1. Li2CuAl3 in P63/mmc: PBE volume per atom 16.4 Å^3/atom
2. SrCaCu2O4 in P4/mmm: r²SCAN magnetic moment 0.00 μ_B/atom
3. RbCrCl3 in C2/m: r2SCAN+U+rVV10 formation energy from the elements -1.75 eV/atom
4. Li2MgPb in F-43m: r²SCAN bulk elastic modulus 34 GPa
5. LiCo3Ge2 in P6/mmm: r²SCAN magnetic moment 0.00 μ_B/atom
6. AgPaF6 in R-3m: r²SCAN magnetic moment 0.00 μ_B/atom
7. NdBi2O4Cl in P4/mmm: r2SCAN+rVV10 formation energy from the elements -2.24 eV/atom
8. CsBr in Cmcm: PBE volumetric mass density 3.83 g/cm³, energy above the convex hull of competing phases 37 meV per atom, E_coh 2.82 eV/atom [experimental value: CsBr (Pm-3m): density 4.456 g/cm³ (single crystal, 298 K), cohesive energy 591 kJ/mol (heats of formation)]